Formula, Case, Method, Remark, Reaction threshold energy from thermochemistry at 0 K [eV]
gas-phase dissociative ionization e⁻ + WCl5(OMe2) → WCl4(OMe2)⁺ + Cl + 2 e⁻, -, r2SCAN-D4//ωB97X-D3(BJ), not checked against measurements, 10.19
gas-phase ion-pair process e⁻ + RhO(OH) → RhO⁺ + OH⁻ + e⁻, -, ωB97M-V//ωB97X-D3(BJ), not checked against measurements, 9.92
gas-phase dissociative electron attachment e⁻ + SiEtF2 → SiEtF + F⁻, -, r2SCAN-D4//ωB97X-D3(BJ), not checked against measurements, 2.20
gas-phase ion-pair formation e⁻ + TaEtCl2 → TaEtCl⁺ (rearranged) + Cl⁻ + e⁻, -, ωB97M-V//ωB97X-D3(BJ), not checked against measurements; a ground state's spin is unsure, 8.11
reaction Nb(O)H2(g) + e⁻ → NbH2(g) + O⁻(g), -, r2SCAN-D4//ωB97X-D3(BJ), not checked against measurements, 6.34
gas-phase dissociative ionization e⁻ + Si(OMe)2 → Si(OMe) + OCH3⁺ (rearranged) + 2 e⁻, -, B2GP-PLYP-D3(BJ)//ωB97X-D3(BJ), not checked against measurements, 11.95
gas-phase ion-pair formation e⁻ + Ga(C5Me5)Me2 → GaMe2⁺ + C5Me5⁻ + e⁻, -, r2SCAN-D4//ωB97X-D3(BJ), not checked against measurements, 7.36
gas-phase ionizing electron–NbH5 collision yielding H + NbH4⁺ + 2e with the ion in a rearranged structure, -, ωB97M-V//ωB97X-D3(BJ), not checked against measurements, 10.02
electron-induced heterolytic cleavage InCl2I → InCl2⁺ + I⁻ in the gas phase, -, r2SCAN-D4//ωB97X-D3(BJ), not checked against measurements, 7.79
gas-phase dissociative electron attachment e⁻ + PMe2(NEt2) → PMe2⁻ + NEt2, -, r2SCAN-D4//ωB97X-D3(BJ), not checked against measurements, 2.11
the gas-phase ion-pair formation e⁻ + Ir(allyl)(CO)2 → Ir(allyl)(CO)⁻ + CO⁺ + e⁻, -, ωB97M-V//ωB97X-D3(BJ), not checked against measurements, 15.51
electron-attachment-induced dissociation of vapor-phase CH2=CHCN into CH2CCN⁻ and neutral H, parent molecule: acrylonitrile, PBE0-D3(BJ)//ωB97X-D3(BJ), not checked against measurements, 2.46
"dissociative electron ionisation of an isolated RuH(CO) molecule into Ru(CO)⁺, atomic hydrogen and 2 outgoing electrons", -, r2SCAN-D4//ωB97X-D3(BJ), not checked against measurements, 10.63
the gas-phase dissociative ionization e⁻ + InHEt2 → InEt2⁺ + H + 2 e⁻, -, ωB97M-V//ωB97X-D3(BJ), not checked against measurements, 8.70
"reaction BrNO(g) + e⁻ → NBr⁻(g, weakly bound fragment complex) + O(g)", -, CCSD(T)//ωB97X-D3(BJ), not checked against measurements; a large triples correction, 4.11
gas-phase dissociative electron attachment e⁻ + Ru(C2Me2)(CO)3 → Ru(CO)3⁻ + MeC≡CMe, C2Me2: 2-butyne, r2SCAN-D4//ωB97X-D3(BJ), not checked against measurements, 0.06